Within PBEsol+SOC, Rb2MnI4 [I4/mmm] (-2.25% biaxial strain in the (001) plane) is found to have a magnetic moment per atom of 0.00 μ_B/atom.
I6Pb2V [C2/m, monoclinic] (on the lattice of VSn2I6) was studied in LDA, where its magnetic moment per atom equals 0.33 μ_B/atom.
Within AM05, Ca2MnN2 [C2/m, monoclinic] (remark: not the ground state) is found to have a magnetic moment per atom of 0.20 μ_B/atom.
Mn3Pt2 [P4/mmm] was studied in WC (remark: not the ground state; doubtful), where its magnetic moment per atom equals 1.80 μ_B/atom.
Within LDA, Co2FeGa [P4/mmm, tetragonal] (on the lattice of Co2FeAl) is found to have a magnetic moment per atom of 1.18 μ_B/atom. In the lab, unstrained Co2FeGa (Fm-3m) shows a saturation moment per atom of 1.29 μB.
Within TM, L12 MnNi3 [Pm-3m, cubic] (-1% uniaxial strain along [001]) is found to have a magnetic moment per atom of 1.28 μ_B/atom. Experimentally, unstrained MnNi3 (Cu3Au type (L1_2), Pm-3m) has a saturation moment per atom of 1.02 μB.
Within PBEsol+SOC, Mg5O6V [C2/m, monoclinic] is found to have a magnetic moment per atom of 0.25 μ_B/atom.
Cu2MoBr6 [R-3] (+1.2% biaxial strain in the (0001) plane) was studied in optB86b-vdW, where its magnetic moment per atom equals 0.22 μ_B/atom.